Calculated properties

When LiY2B6 (P2/m) is calculated with DFT-r2SCAN, the formation energy from the elements is -0.50 eV per atom. We ran r2SCAN+rVV10 on K3CuCl5 (C2/c) (remark: the magnetic order is undecided) and found that its maximum local magnetic moment is 0.57 μB, its volume magnetization μ_0M is 0.05 T and its energy of the lowest non-ferromagnetic order relative to the ferromagnetic state is 0.0 meV per magnetic atom. When Ti6Mn7H3 (R32) (u: 5.6, double counting: fixed, kelvin: 600) is calculated with PBEsol+DMFT at 600 K with U = 5.6 eV and a fixed double counting, paramagnetic, the charge gap of the paramagnetic DMFT solution is 0.0 eV, the DFT+DMFT mass enhancement factor is 2.1, the DMFT Sommerfeld coefficient per mole of formula units is 113.2 mJ/(mol K²), the largest screened local moment along one axis from paramagnetic DMFT is 1.2 μB and the largest DMFT instantaneous on-site magnetic moment (z component) is 2.46 μB. When K2PoO3 (P31m) is calculated with DFT-HSE06, the computed lowest direct bandgap is 5.37 eV, the mass per unit volume is 4.67 g/cc and the signed distance to the hull of all other phases (positive above) is 77 meV per atom. When LiCo2 (Fd-3m) is calculated with DFT-PBE, the net magnetic moment μ is 1.03 μB per atom. We ran DFT-r2SCAN on LiTaMoO6 (R3) and found that its computed electronic band gap is 2.97 eV. When rubidium hexafluoronickelate(IV) (P-3m1) is calculated with DFT-r2SCAN, the formation energy from the elements is -2.48 eV per atom. We ran DFT-r2SCAN on elpasolite cesium sodium lanthanum chloride (Fm-3m) and found that its ε_∞ (r2SCAN) is 2.66.